Computed values

[HSE06 hybrid DFT] alpha-quartz SiO2 in P3221, N on O's site next to N on O's site, charge +1, spin 1/2, about C1 symmetry, nucleus: N with 1 N at 1.38 Å and 2 Si at 1.81 to 1.87 Å, part of the defect and with the most spin: principal ¹⁴N hyperfine value (smallest in size) = -2.66 MHz, principal ¹⁴N hyperfine value (middle in size) = -3.14 MHz, principal ¹⁴N hyperfine value (largest in size) = 71.6 MHz, core-polarization part of the isotropic ¹⁴N hyperfine coupling = -24.6 MHz
[transition-state theory on rev-vdW-DF2//r2SCAN+rVV10] Ru(0001) (clean surface), reaction MoCl5 → MoCl4* + Cl* at a full inhibitor layer of butanethiol (bound by BuSH → C4H9S* + ½ H2; 5.7 per nm²), 10 Pa gas pressure, 1.57 nm² cell (remark: not checked against measurements; each molecule is taken to wait as the bound ion; from a constrained structure, not a true saddle; its electronic state is in doubt; the adsorbed precursor is ionized, so this holds only at about one per cell; the inhibitors move aside, over an unknown barrier; the top may be a constrained point on the way into the layer; with estimated vibrations): log10 of the net rate per site in s⁻¹, ignoring competing reactions (250 °C) = -15.1, log10 of the net rate per site in s⁻¹, ignoring competing reactions (400 °C) = -11.9, log10 of the net rate per site in s⁻¹, ignoring competing reactions (550 °C) = -9.8